Simulation summary

The band of the rock of CH3 bonded to O (4 modes per cell) at the reacting site after the step N-H* + SiPh(OMe)3 → N-SiPh(OMe)2* + MeOH on NH<sub>2</sub>/NH-terminated β-Si<sub>3</sub>N<sub>4</sub>(0001) (6.0 NH<sub>2</sub> nm⁻², 6.0 NH nm⁻²) (lateral cell size 1.5 nm²) was studied in rev-vdW-DF2 (remark: such values missed their lab check in r2SCAN+rVV10; the product may have lower forms), where its intensity-weighted harmonic frequency ΣI_iω_i/ΣI_i equals 1162 1/cm.

Within rev-vdW-DF2, the band of the symmetric C-H stretch of CH3 bonded to O (2 modes per cell) at the reacting site after the step O-Hf(OMe)3* + H2O → O-Hf(OH)(OMe)2* + MeOH (earlier: Hf(OMe)4 monomer binds at O-H and loses OMe as MeOH) on Q³ α-cristobalite SiO<sub>2</sub>(101) surface (4.9 SiOH nm⁻²) (lateral cell size 1.6 nm²) (remark: such values missed their lab check in r2SCAN+rVV10; the product may have lower forms) is found to have an intensity-weighted harmonic frequency ΣI_iω_i/ΣI_i of 2908 1/cm.

The band of the Si-H stretch of SiH bonded to three Si (4 modes per cell) beside the reacting site before the step BCl3(g) → BCl2* + Cl* (at two bonded surface atoms (bare Si and bare Si)) on otherwise H-covered Si(110) (1.3 nm² cell) was studied in PBEsol, where its intensity-weighted harmonic frequency ΣI_iω_i/ΣI_i equals 2081 1/cm.

Within r2SCAN+rVV10, the band of the umbrella of CH3 bonded to C (mixed with the antisymmetric deformation of CH3 bonded to C; the higher in wavenumber of 2 such; one mode per cell) at the reacting site before the step Et* → CH2=CH2* + H* (earlier: Et is adsorbed alone) on clean Mo(110) (lateral cell size 1.1 nm²) (remark: such values missed their lab check in r2SCAN+rVV10) is found to have a harmonic frequency ω of 1573 1/cm and a harmonic vibrational frequency upon H-to-D isotopic substitution of 1162 1/cm.

Within r2SCAN+rVV10, the band of the bend of OH bonded to Ga and In (the higher in wavenumber of 2 such; one mode per cell) at the reacting site before the step O-H* + O-SiH2(NHtBu)* → (O)2SiH2* + tBuNH2 (earlier: SiH2(NHtBu)2 binds at O-H and loses NHtBu as tBuNH2) on amorphous InGaZnO<sub>4</sub> slab bearing 6.9 OH per square nanometer of surface (lateral cell size 1.2 nm²) (remark: such values missed their lab check in r2SCAN+rVV10; one small patch, and a learned potential made the glass) is found to have a harmonic frequency ω of 1148 1/cm and a harmonic vibrational frequency upon H-to-D isotopic substitution of 852 1/cm.

The band of the skeletal bend at Mo bonded to Cl and five O (mixed with the antisymmetric Zr-O stretch of O bonded to Mo and two Zr; one mode per cell) at the reacting site after the step O-H* + MoO2Cl2 → O-MoO2Cl* + HCl on hydroxylated m-ZrO<sub>2</sub>(001) with 7.5 bridging OH/nm² (lateral cell size 1.1 nm²) was studied in PBEsol (remark: such values missed their lab check in r2SCAN+rVV10; the product may have lower forms; less sure, as it couples to atoms that were held), where its harmonic frequency ω equals 591 1/cm.

Within r2SCAN, N on O's site next to P on Si's site in HfSiO4 (I41/amd) (charge 0, Cs symmetry, local vibrational mode: the highest of 2, mainly a stretch of P-N) (remark: its lab check passed, but had no case like this) is found to have a harmonic frequency ω of 1204 1/cm and a harmonic vibrational frequency with the defect's ¹⁴N replaced by ¹⁵N of 1178 1/cm.

A Si–Mg defect pair (Si<sub>Hf</sub>–Mg<sub>Hf</sub>) in o-hafnium oxide (#29) (charge -3, C1 symmetry, local vibrational mode: the highest of 2, mainly a stretch of O-Si) was studied in HSE06 at r2SCAN's lattice (remark: its lab check passed, but had no case like this), where its harmonic frequency ω equals 848 1/cm.

The band of the antisymmetric deformation of CH3 bonded to Si (6 modes per cell) at the reacting site after the step O-H* + SiMe3(NMe2) → O-SiMe3* + HNMe2 on Si<sub>0.5</sub>Ge<sub>0.5</sub>(100) bearing OH at the Si end and H at the Ge end of each dimer, zigzagging along the dimer row (lateral cell size 1.2 nm²) was studied in r2SCAN+rVV10 (remark: one random arrangement of the alloy; the product may have lower forms), where its intensity-weighted harmonic frequency ΣI_iω_i/ΣI_i equals 1442 1/cm and its harmonic vibrational frequency upon H-to-D isotopic substitution equals 1039 1/cm.

Within PBEsol, the band of the O-H stretch of weakly hydrogen-bonded OH bonded to two Al (the lower in wavenumber of 2 such; one mode per cell) at the reacting site before the step O-H* + O-SiMe2(NMe2)* → (O)2SiMe2* + HNMe2 (earlier: SiMe2(NMe2)2 binds at O-H and loses NMe2 as HNMe2) on surface-hydroxylated α-Al<sub>2</sub>O<sub>3</sub>(0001) with bridge-bonded OH at an areal density of 15.3 nm⁻² (lateral cell size 1.4 nm²) (remark: such values missed their lab check in r2SCAN+rVV10) is found to have a harmonic frequency ω of 3724 1/cm.

The band of the C-H stretch of CH bonded to two C and Co (5 modes per cell) at the reacting site after the step CoCp(CO)2 → Co(C5H5)(CO)* + CO* on bare Rh(111) (1.0 nm² cell) was studied in r2SCAN+rVV10 (remark: such values missed their lab check in r2SCAN+rVV10; the product may have lower forms), where its intensity-weighted harmonic frequency ΣI_iω_i/ΣI_i equals 3225 1/cm, its Morse-estimated fundamental ν<sub>01</sub> equals 3099 1/cm and its harmonic vibrational frequency upon H-to-D isotopic substitution equals 2393 1/cm.

Within r2SCAN, a F–Mg defect pair (F<sub>i</sub>–Mg<sub>Ga</sub>) in wurtzite gallium nitride (charge 0, Cs symmetry, local vibrational mode: the highest of 6, mainly a stretch of N-F) is found to have a harmonic frequency ω of 806 1/cm, a harmonic frequency with ²⁶Mg replacing ²⁴Mg at the defect's Mg site of 805 1/cm and a harmonic frequency ω with nitrogen-15 substituted for one nitrogen-14 atom at a distance of 1.50 Å from the defect's fluorine of 796 1/cm.

Within r2SCAN+rVV10, the band of the symmetric N-C stretch of CH3 bonded to N (one mode per cell) at the reacting site after the step SiMe3(NMe2) → SiMe3* + NMe2* on Ru(0001), with a quarter layer of O in hcp hollows (2×2) (1.0 nm² cell) (remark: such values missed their lab check in r2SCAN+rVV10; the product may have lower forms) is found to have a harmonic frequency ω of 919 1/cm.

Within PBEsol, the band of the Ge-H stretch of GeH bonded to three Ge (one mode per cell) beside the reacting site before the step SiH3CH3(g) → SiH2CH3* + H* (at two bonded surface atoms (bare Ge and bare Ge)) on Ge(110) with adsorbed H covering the rest of the surface (lateral cell size 1.4 nm²) is found to have a harmonic frequency ω of 1958 1/cm.

A C–C defect pair (C<sub>N</sub>–C<sub>N</sub>) in wurtzite aluminum nitride (#186) (charge +3, Cs symmetry, local vibrational mode: the only one, mainly a stretch of C-C) was studied in RPBE at r2SCAN's lattice, where its harmonic frequency ω equals 1388 1/cm.

B on Si's site next to O on C's site in 3C-SiC (F-43m) (3C polytype, charge +1, C3v symmetry, local vibrational mode: the only one, mostly of atoms other than the defect's B and O, 2-fold degenerate, in a phonon gap) was studied in PBEsol at r2SCAN's lattice (remark: its lab check passed, but had no case like this), where its harmonic frequency ω equals 692 1/cm.